HSE06 gives Li$_2$CoGeS$_4$ (Pc) a calculated widest gap near the Fermi level of 2.994 eV, a calculated gap between filled and empty levels of 2.994 eV and a largest spin moment on one atom of 2.585 μB.

r2SCAN+SOC gives GaAl$_2$P$_2$Sb (I$\bar{4}$m2) an electron effective mass of 0.35 m_e.

r2SCAN predicts that the (11$\bar{2}$0) face of Pb$_2$CGe (R3m) (t$_{film}$ = 6.1 Å) has a work function of 3.25 eV.

r2SCAN predicts that ScTe (P4/nmm) has a density of states within about 0.4 eV of the Fermi level of 0.647 states/eV per atom.